Simulation summary

## Ba2Sr8Mg (C2/m), (100) surface, 8.3 Å film
PBEsol results
electronic density of states near the Fermi level (within about 0.2 eV): 1.477 states/eV per atom

## ordered Sn0.5Ge0.1875Si0.3125 (Pm), P substituting for Si (site 3 of 5), substituted fraction x = 1/10
r2SCAN results
electronic density of states near the Fermi level (within about 0.4 eV): 0.140 states/eV per atom

## Co-Al compound Co3Al4 (R3m), (11-20) slab, 6.8 Å slab
HISS results
net magnetic moment μ: 0.74 μB/atom

## iridium aluminum boride (Ir6Al2B) (Fm-3m)
r2SCAN+rVV10 results
enthalpy of formation: -0.41 eV/atom

## CsAgRuBr3Cl3 (P1)
TASK results
highest spin moment of any atom: 1.366 μ_B

## tantalum chromium gallium carbide (TaCrGaC) (P-3m1), Ge substituting for C (next to 6 Cr), substituted fraction x = 1/8
HSE06 results
remark: doubtful: the cells may be in different spin or electronic states, so their differences needn't come from the stated change
substitution energy: -4.33 eV

## Sc3NbPd12 (P4/mmm), neutral Sc-on-Pd antisite (site 1 of 5), 32-atom cell
PBEsol results
electronic density of states near the Fermi level (within about 0.4 eV): 0.362 states/eV per atom

## Co-Cu compound Co2Cu5 (R-3m), (11-20) slab, 5.0 Å slab
LDA results
remark: doubtful
DOS spin polarization near EF: -43.68 %

## Hf2Pt2S3Se5, 2D slab
r2SCAN results
remark: doubtful
VBM depth below vacuum: 5.81 eV

## Nb3B4 (C2/m), F substituting for B (9-fold site), 1 in 20
r2SCAN results
electronic density of states near the Fermi level (within about 0.4 eV): 0.284 states/eV per atom

## tantalum vanadium chromium carbide (TaVCrC2) (R3m), (11-20) slab, 4.5 Å slab
r2SCAN results
surface energy: 3.21 J m⁻²

## PtAu3 (R-3m)
EAM (force field) results
cell volume per atom: 17.6 Å3/atom

## Fe3Pt2Ni (C2/m), (100) surface, 12.8 Å film
HSE12s results
E_vac − EF: 4.64 eV

## Bi6Cu2SiGeSe14 (P3)
MACE-MPA-0 (machine-learned potential) results
bulk modulus B: 22 GPa

## Nb-Ru-Al compound Nb2Ru3Al (P4/mmm)
r2SCAN+SOC results
enthalpy of formation: -0.51 eV/atom

## MgCd2ZnTe2S2 (Cmm2)
PBEsol results
enthalpy of formation: -0.63 eV/atom

## barium palladium bismuth phosphide (BaPd4BiP2) (P4/mmm), Pb substituting for Bi, substituted fraction x = 1/4
r2SCAN results
lattice parameter along the a axis: 4.162 angstrom
c lattice constant: 9.868 angstrom
average distance from the dopant site to its 8 nearest neighbors: 2.862 angstrom
change in average atomic volume: -0.280 %

## ZrGeSeTe3 (Cmc2_1)
rVV10 results
directional harmonic mean hole mass ⟨1/mh*⟩⁻¹: 0.511 m_0

## W-Rh-Pt-Ni compound WRhPt3Ni (Cmcm)
AM05 results
computed band-gap energy: 0.00 eV

## Cu2CdGeSTe3 (Cm)
r2SCAN results
cell volume per atom: 26.2 Å3/atom

## Ba-Pt-In compound BaPt4In (F-43m)
PBEsol+SOC results
remark: doubtful
electronic density of states near the Fermi level (within about 0.4 eV): 0.439 states/eV per atom

## titanium aluminum nitride (TiAlN) (I-4m2), (100) slab, 6.2 Å slab
PBEsol results
surface energy: 1.24 J m⁻²

## Y2RhSi2, (100) film, about 13 Å thick (on the ordered crystal's own axes), with La for the outermost Y
PBEsol results
electronic density of states near the Fermi level (within about 0.2 eV): 0.657 states/eV per atom

## Mg2AuGa2 (C2/m), Al substituting for Mg (9-fold site), 1 in 12
PBEsol results
substitution energy: 0.52 eV